DFT results

| Compound | Space group | Case | Functional | Remark | ω_max(Γ) [1/cm] |
|---|---|---|---|---|---|
| Ca2ZnSSe2 | No. 36 | - | r2SCAN meta-GGA | without LO-TO splitting | 332 |
| AgScSnO4 | I-4 | - | SevenNet-l3i5 (machine-learned potential) | without LO-TO splitting | 708 |
| 2-MnP4 | P-1 | - | DFT (PBEsol) | without LO-TO splitting | 543 |
| ZrAgCu4 | No. 216 | - | r2SCAN meta-GGA | without LO-TO splitting | 323 |
| TiPt6Pd | No. 123 | at p = 15 GPa | PET-OMAD-S (machine-learned potential) | without LO-TO splitting | 237 |
| BeHgGeS4 | No. 82 | constrained to the BeHgGeSe4 lattice | DFT (PBEsol) | without LO-TO splitting | 467 |
| FeCu2Ga4 | No. 139 | -2% (100) biaxial strain | HSE06 hybrid DFT | without LO-TO splitting | 320 |
| Ag3SiF7 | No. 8 | +3% (100) biaxial strain | DFT (PBEsol) | without LO-TO splitting | 685 |
| AlBAs2 | No. 115 | +1.5% (001) biaxial strain | HSE06 hybrid DFT | without LO-TO splitting | 630 |
| Au2ZnAsS4 | I-42m | - | PET-OMAD-S (machine-learned potential) | without LO-TO splitting | 286 |
| TaAl | No. 63 | - | PET-OMAD-S (machine-learned potential) | without LO-TO splitting | 410 |
| InGa3NP2As | No. 25 | -3% (001) biaxial strain | MACE-MPA-0 (machine-learned potential) | without LO-TO splitting | 474 |
| RuPt2Al4 | R-3m | +2% uniaxial strain along [0001], other dimensions held | DFT (PBEsol) | without LO-TO splitting | 338 |
| WMoRu3Rh3 | No. 38 | - | DFT (PBEsol) | without LO-TO splitting | 260 |
| LaAg2Al3 | No. 191 | - | DFT (PBEsol) | without LO-TO splitting | 382 |
| NbPtSi2 | No. 129 | constrained to the NbNiSi2 lattice | HSE06 hybrid DFT | without LO-TO splitting | 425 |